Calculated properties

crystal & symmetry & system & method & ΔE vs. the undeformed cell [meV per atom] & mean in-plane stress σ∥ (positive = tensile) [GPa] \\
\hline
ordered Sc₀.₅In₀.₅N & P3m1 & +2.4% biaxial strain in the (0001) plane & DFT (PBE) & 10.40 & 4.377 \\